Computed values

[PBEsol on HSE06 geometries] zinc-blende gallium arsenide [F-43m], defect pair of an As antisite on the Ga site and a Be-on-Ga substitution, charge 0, spin 1/2, about Cs symmetry, nucleus: Be with 4 As at 2.27 to 2.29 Å, part of the defect, 6.31 Å from the atom with the most spin: isotropic ⁹Be hyperfine coupling a = -0.21 MHz, axial ⁹Be hyperfine coupling b (A∥ = a + 2b) = -0.17 MHz, quadrupole coupling eQVzz/h of ⁹Be = 0.17 MHz, net spin on the atom (in its Voronoi cell) = 0.012 electrons
[ωB97X-D3(BJ)] gas-phase oxidative addition Ru(cod)(CO)2 + SiH2Cl2 → Ru(SiH2Cl)(cod)Cl(CO)2, cod: 1,5-cyclooctadiene: Hirshfeld charge on the Ru in the product = 0.26 e
[r2SCAN on HSE06 geometries] 3C-SiC [F-43m], Pt on Si's site, 3C polytype, charge -1, spin 3/2, about Td symmetry, nucleus: Pt with 4 C at 2.07 Å, part of the defect and with the most spin: net spin on the atom (in its Voronoi cell) = 0.801 electrons
[r2SCAN with half a core hole] non-crystalline In–Ga–Zn oxide with [In]:[Ga]:[Zn] = 3:1:1, O atom (neighbours Ga at 1.90 Å (which has 4 O), In at 2.09 Å (5 O), In at 2.22 Å (6 O), In at 2.43 Å (6 O); 2.0 Å from the defect) at an O vacancy (charge +2; the missing O was bonded to 2 In and 1 Ga; nearest metals Ga at 1.7 Å, In at 2.1 Å, In at 2.3 Å, In at 3.2 Å and Ga at 3.3 Å), spectrum broadened by 1 eV, photon energies calibrated using the experimental ZnO peak (remark: not checked against measurements; a learned potential made the glass): peak cross-section of the O K-edge absorption (1st of 2 peaks) = 1.25 Mb, peak cross-section of the O K-edge absorption (2nd of 2 peaks) = 1.04 Mb
[ωB97M-V/SMD//B3LYP-D4] the aqueous cleavage of the Ti-O bond of TiF3-OSi(OH)3 (a cluster model of a silicate of Ti) by HF2⁻, 3 further explicit waters, etchant at 1 mol/L, a path on which the metal first binds the new group (remark: this method missed its lab check; the change with temperature is unreliable; the metal has fewer neighbors than in many solids, so may react far more easily than its film; the metal may hold too few waters; ωB97M-V's barriers on metals are below measured ones; forms with a further bridge, which can be much lower, were left out): Gibbs energy barrier at 80 °C (largest rise from the reactants or any minimum reached first) = 36.8 kJ/mol, log10 of the Eyring rate per bond in s⁻¹ (80 °C, 1 mol/L of etchant) = 7.4
[r2SCAN+rVV10] P42/nmc tetragonal ZrO₂:(Y,Cl), Y on 3.12% of cation sites, Cl on 1.56% of anion sites, fully relaxed, single Zr₃₁YO₆₃Cl SQS (remark: this method missed its lab check; the tetragonal cell is distorted, and is tetragonal only on average; the cell is held, and may deform if free): mean static permittivity (at fixed strain) = 49.6, lowest principal static permittivity (at fixed strain) = 19.3, middle principal static permittivity (at fixed strain) = 61.8, highest principal static permittivity (at fixed strain) = 67.7
[optB88-vdW//rev-vdW-DF2] H* elimination from adsorbed Ni(iPr-amd)2 to give Ni(CH₃CH(CH₃)NC(CH₃)NC(CH₃)CH₃)(iPr-amd)* on Al/Ni-terminated NiAl(110) precovered with 7.3 CH₃/nm², 1.64 nm² cell, iPr-amd: N,N'-diisopropylacetamidinate (remark: the same calculation in rev-vdW-DF2 missed its lab check on clean surfaces' barriers): activation barrier from the adsorbed reactant = 1.31 eV, energy of the transition state relative to the gas-phase reactant = -0.13 eV
[DFT (r2SCAN)] Cu (fcc) sigma-9 (221)[1-10] symmetric tilt boundary containing Y, solute swapped for a Cu atom 2.2 Å from the plane of the boundary, one per 0.77 nm² of boundary area (remark: this method missed its lab check): segregation energy from a substitutional site in bulk Cu (negative if bound) = -0.49 eV